{"formula": "titanium tungsten silicide (TiWSi)", "sg": "Pnma", "case": "(100)-oriented surface, 10.0 Å thin film", "xc": "HSE06 hybrid DFT", "remark": "doubtful: it includes the strain energy of another functional's geometry", "surface energy σ [J/m²]": 3.37}
{"formula": "indium gallium telluride (InGaTe3)", "sg": "P21/c", "case": "(001)-oriented surface, 16.6 Å thin film", "xc": "GGA-PBEsol", "surface energy σ [J/m²]": 0.32}
{"formula": "Rb2CdCl2Br2 (001)", "sg": "I4/mmm", "case": "8.4 Å thin film", "xc": "HSE06 hybrid DFT", "surface energy σ [J/m²]": 0.07}
{"formula": "Mn-Pt-Cu compound MnPt2Cu6", "sg": "C2/m", "case": "(100)-oriented surface, 15.8 Å thin film", "xc": "DFT-LDA", "remark": "not the ground state; doubtful: it includes the strain energy of another functional's geometry", "surface energy σ [J/m²]": 2.46}
{"formula": "yttrium scandium zirconium antimonide (YSc2ZrSb2)", "sg": "I4mm", "case": "(100)-oriented surface, 8.3 Å thin film", "xc": "DFT-LDA", "remark": "doubtful: it includes the strain energy of another functional's geometry", "surface energy σ [J/m²]": 1.42}
{"formula": "Zr-Pd-Ni-Al compound Zr2Pd3NiAl2", "sg": "P3m1", "case": "(11-20)-oriented surface, 6.3 Å thin film", "xc": "r2SCAN+rVV10", "surface energy σ [J/m²]": 2.14}
{"formula": "ordered FrBr0.8I0.2 (100)", "sg": "Immm", "case": "7.9 Å thin film", "xc": "r2SCAN+D3(BJ)", "surface energy σ [J/m²]": 0.22}
{"formula": "magnesium tantalum nitride (Mg2TaN3)", "sg": "Cmc21", "case": "(100)-oriented surface, 10.1 Å thin film", "xc": "optB86b-vdW", "remark": "doubtful: it includes the strain energy of another functional's geometry", "surface energy σ [J/m²]": 1.44}
{"formula": "K2Pb2AsSb (11-20)", "sg": "P3m1", "case": "6.6 Å thin film", "xc": "HSE06 hybrid DFT", "surface energy σ [J/m²]": 0.31}
{"formula": "strontium titanate (11-20)", "sg": "R-3", "case": "8.0 Å thin film", "xc": "rev-vdW-DF2", "remark": "doubtful: it includes the strain energy of another functional's geometry", "surface energy σ [J/m²]": 0.74}
{"formula": "GeSiC", "sg": "I41md", "case": "(110) surface, 5.9 Å film", "xc": "rev-vdW-DF2", "remark": "doubtful: it includes the strain energy of another functional's geometry", "surface energy σ [J/m²]": 1.83}
{"formula": "PbS2", "sg": "Pa-3", "case": "(001) surface, 10.3 Å film", "xc": "r2SCAN meta-GGA", "surface energy σ [J/m²]": 0.20}